DFT results

Crystal	System	Theory	Result
solid Zn2(C10H24N3O)2(Et)2 (C10H24N3O has SMILES CN(C)CC([O-])(CN(C)C)CN(C)C)	molecular crystal in the P-1 structure, primitive cell of 1 formula unit	rev-vdW-DF2	mean bond length ⟨d(Zn–O)⟩ 2.046 Å; mean bond length ⟨d(Zn–C)⟩ 1.984 Å; mean bond length ⟨d(Zn–N)⟩ 2.214 Å; nearest N–H distance between neighboring molecules 2.65 Å; shortest intermolecular d(H···H) 2.26 Å; nearest C–H distance between neighboring molecules 2.85 Å
solid Zn2(C8H18NO)2(Et)2 (C8H18NO has SMILES CC(CN(C)C)C(C)(C)[O-])	molecular solid, space group: P21/c, formula units per primitive cell: 2	rev-vdW-DF2	mean bond length ⟨d(Zn–O)⟩ 2.012 Å; mean bond length ⟨d(Zn–C)⟩ 1.978 Å; mean bond length ⟨d(Zn–N)⟩ 2.219 Å; shortest intermolecular d(H···H) 2.21 Å; nearest C–H distance between neighboring molecules 2.87 Å; shortest intermolecular d(C···C) 3.60 Å
solid Zn4(C4H10NO)3(OMe)(Me)4 (C4H10NO has SMILES CCN([O-])CC)	molecular crystal, space group R3, 1 formula unit per primitive cell	rev-vdW-DF2	mean bond length ⟨d(Zn–O)⟩ 2.083 Å; mean bond length ⟨d(Zn–C)⟩ 1.968 Å; mean bond length ⟨d(Zn–N)⟩ 2.117 Å; nearest C–H distance between neighboring molecules 2.82 Å; shortest intermolecular d(H···H) 2.39 Å; shortest intermolecular d(C···C) 3.59 Å
solid Zn4(C6H10NO2)4(Me)4 (C6H10NO2 has SMILES O=C([O-])N1CCCCC1)	molecular solid, space group: P42/n, formula units per primitive cell: 2	rev-vdW-DF2	mean bond length ⟨d(Zn–O)⟩ 2.058 Å; mean bond length ⟨d(Zn–C)⟩ 1.959 Å; shortest intermolecular d(H···H) 2.17 Å; nearest C–H distance between neighboring molecules 2.89 Å; shortest intermolecular d(C···C) 3.56 Å; nearest Zn–C distance between neighboring molecules 3.94 Å
solid Zn(phen)(acac)2	molecular crystal, space group Pbcn, 4 formula units per primitive cell	rev-vdW-DF2	mean bond length ⟨d(Zn–O)⟩ 2.087 Å; mean bond length ⟨d(Zn–N)⟩ 2.194 Å; shortest intermolecular d(H···H) 2.09 Å; nearest O–H distance between neighboring molecules 2.40 Å; nearest C–H distance between neighboring molecules 2.77 Å; nearest Zn–C distance between neighboring molecules 4.14 Å